WC predicts that LuZr₃ (P4/mmm) has an electronic density of states near the Fermi level (within about 0.2 eV) of 1.512 states/eV per atom and an average electron speed at the Fermi level of 2.516 10⁵ m/s.

DFT-HSE06 predicts that Ni₂Zn₂Ge (P3̄m1) has an electronic density of states near the Fermi level (within about 0.2 eV) of 0.338 states/eV per atom.

TM predicts that Hf₂PbN (P6₃/mmc) has an electronic density of states near the Fermi level (within about 0.2 eV) of 0.396 states/eV per atom.

r2SCAN+rVV10 gives Ta₃WCo₂ (Fmm2) an electronic density of states near the Fermi level (within about 0.2 eV) of 0.809 states/eV per atom.

DFT-r2SCAN gives MgPt (P4/mmm) an electronic density of states near the Fermi level (within about 0.2 eV) of 0.212 states/eV per atom.

r2SCAN+SOC gives TaNbTiSi₆ (P2) an electronic density of states near the Fermi level (within about 0.2 eV) of 0.234 states/eV per atom.

DFT-PBEsol predicts that AgAuIn2 (Amm2) (on the lattice of AgZnIn2) has an electronic density of states near the Fermi level (within about 0.2 eV) of 0.336 states/eV per atom, a polarization-averaged intraband plasma energy of 8.042 eV and a directionally averaged resistivity–mean free path product of 9.416 10⁻¹⁶ Ω m².

BEEF-vdW gives VZrCN (P4/nmm) (in the unit cell of VTiCN) an electronic density of states near the Fermi level (within about 0.2 eV) of 0.442 states/eV per atom.